{"compound": "ZrAg5 (110) surface", "space_group": "P4/mmm, no. 123", "system": "d_slab = 8.3 Å", "method": "r2SCAN+SOC", "remark": "doubtful: it includes the strain energy of another functional's geometry", "surface energy γ [J m⁻²]": 1.2}
{"compound": "Ru4IrNiAl4", "space_group": "P4mm", "system": "(110) surface, 8.3 Å film", "method": "SevenNet-0 (machine-learned potential)", "surface energy γ [J m⁻²]": 2.2}
{"compound": "CoPdSn2 (10-10) surface", "space_group": "P-3m1, no. 164", "system": "d_slab = 13.6 Å", "method": "BLYP", "remark": "doubtful: it includes the strain energy of another functional's geometry", "surface energy γ [J m⁻²]": 0.6}
{"compound": "Fr4RbBr5 (010) surface", "space_group": "Immm, no. 71", "system": "d_slab = 10.9 Å", "method": "r2SCAN+rVV10", "surface energy γ [J m⁻²]": 0.1}
{"compound": "Hf6InN", "space_group": "R-3", "system": "(11-20) surface, 8.4 Å film", "method": "HSE06 hybrid DFT", "remark": "doubtful: it includes the strain energy of another functional's geometry", "surface energy γ [J m⁻²]": 2.1}
{"compound": "Fe3Si4 (010) surface", "space_group": "C2/m, no. 12", "system": "d_slab = 7.2 Å", "method": "HISS", "remark": "doubtful: it includes the strain energy of another functional's geometry", "surface energy γ [J m⁻²]": 1.5}
{"compound": "SrAc2S2H4 (100) surface", "space_group": "I4/mmm, no. 139", "system": "d_slab = 4.2 Å", "method": "r2SCAN meta-GGA", "surface energy γ [J m⁻²]": 0.7}
{"compound": "Ti2NiAl", "space_group": "I4/mmm", "system": "(100) surface, 4.1 Å film", "method": "HSE06 hybrid DFT", "remark": "doubtful: it includes the strain energy of another functional's geometry", "surface energy γ [J m⁻²]": 1.8}